Calculations on HfO2 (space group P-3m1) with Boltzmann equation in r²SCAN+rVV10 yield a proportion of κ_L due to wave-like phonon tunnelling at room temperature (Boltzmann equation, r2SCAN) of 1.00 % and a mean phonon Γ/ω at room temperature (r2SCAN BTE) of 2.50 %.
With Boltzmann equation in r²SCAN, we obtain for Cs2HfS3 (space group Cmcm) a proportion of κ_L due to wave-like phonon tunnelling at room temperature (Boltzmann equation, r2SCAN) of 16.80 %, an anisotropy factor κ_lat(max)/κ_lat(min) at room temperature from the BTE with the r2SCAN meta-GGA of 2.93, a κ_lat along the lowest-conductivity axis (T = 300 K, BTE, r²SCAN) of 0.39 W m-1 K-1, a mean phonon Γ/ω at room temperature (r2SCAN BTE) of 6.33 % and a κ_l,avg at room temperature (r²SCAN) of 0.666 W m-1 K-1.
Calculations on CdBe4Te5 (space group I-4m2) with Boltzmann equation in r²SCAN+rVV10 yield a proportion of κ_L due to wave-like phonon tunnelling at room temperature (Boltzmann equation, r2SCAN) of 0.76 %, a κ_lat anisotropy (most conductive over least conductive direction) at room temperature in r2SCAN with a dispersion correction of 2.66, a vdW-corrected r2SCAN phonon thermal conductivity κ_ph in the direction of poorest heat conduction at room temperature of 5.11 W m-1 K-1, an average frequency-normalised phonon broadening at room temperature from r2SCAN including dispersion interactions of 0.7 % and a mean κ_lat at room temperature obtained by solving the phonon Boltzmann equation with r2SCAN force constants of 10.78 W m-1 K-1.
Calculations on delafossite CuO2Sc (space group R-3m) with Boltzmann equation in r²SCAN yield a proportion of κ_L due to wave-like phonon tunnelling at room temperature (Boltzmann equation, r2SCAN) of 0.67 %, an anisotropy factor κ_lat(max)/κ_lat(min) at room temperature from the BTE with the r2SCAN meta-GGA of 1.50, a κ_lat along the lowest-conductivity axis (T = 300 K, BTE, r²SCAN) of 19.24 W m-1 K-1, a mean relative phonon linewidth at room temperature (r2SCAN) of 1.6 % and a mean κ_lat at room temperature obtained by solving the phonon Boltzmann equation with r2SCAN force constants of 22.44 W m-1 K-1.
With Boltzmann equation in r²SCAN+rVV10, we obtain for ordered Mg0.5Zn0.5S (space group P-4m2) a proportion of κ_L due to wave-like phonon tunnelling at room temperature (Boltzmann equation, r2SCAN) of 0.54 %, a κ_lat anisotropy (most conductive over least conductive direction) at room temperature in r2SCAN with a dispersion correction of 1.24, a vdW-corrected r2SCAN phonon thermal conductivity κ_ph in the direction of poorest heat conduction at room temperature of 15.45 W m-1 K-1, an average frequency-normalised phonon broadening at room temperature from r2SCAN including dispersion interactions of 1.0 % and a mean κ_lat at room temperature obtained by solving the phonon Boltzmann equation with r2SCAN force constants of 17.94 W m-1 K-1.
Calculations on Lu2SeS2 (space group Immm) with Boltzmann equation in r²SCAN+rVV10 yield a proportion of κ_L due to wave-like phonon tunnelling at room temperature (Boltzmann equation, r2SCAN) of 1.21 %, an anisotropy factor κ_lat(max)/κ_lat(min) at room temperature from the BTE with the r2SCAN meta-GGA of 1.79, a κ_lat along the lowest-conductivity axis (T = 300 K, BTE, r²SCAN) of 4.84 W m-1 K-1, a mean phonon Γ/ω at room temperature (r2SCAN BTE) of 1.61 % and a mean κ_lat at room temperature obtained by solving the phonon Boltzmann equation with r2SCAN force constants of 7.11 W m-1 K-1.
With Boltzmann equation in r²SCAN, we obtain for Sr2GeO4 (space group P21/c) a proportion of κ_L due to wave-like phonon tunnelling at room temperature (Boltzmann equation, r2SCAN) of 23.89 %, a ratio of the largest to the smallest principal lattice thermal conductivity at room temperature calculated with r2SCAN of 1.48, a lowest directional κ_L at room temperature (r2SCAN) of 1.68 W m-1 K-1, a mean relative phonon linewidth at room temperature (r2SCAN) of 3.4 % and a mean κ_lat at room temperature obtained by solving the phonon Boltzmann equation with r2SCAN force constants of 2.00 W m-1 K-1.
With Boltzmann equation in r²SCAN, we obtain for Ca3TeO6 (space group P21/c) a proportion of κ_L due to wave-like phonon tunnelling at room temperature (Boltzmann equation, r2SCAN) of 15.97 %, an anisotropy factor κ_lat(max)/κ_lat(min) at room temperature from the BTE with the r2SCAN meta-GGA of 1.09, a κ_lat along the lowest-conductivity axis (T = 300 K, BTE, r²SCAN) of 3.17 W m-1 K-1, a mean relative phonon linewidth at room temperature (r2SCAN) of 2.9 % and a mean κ_lat at room temperature obtained by solving the phonon Boltzmann equation with r2SCAN force constants of 3.35 W m-1 K-1.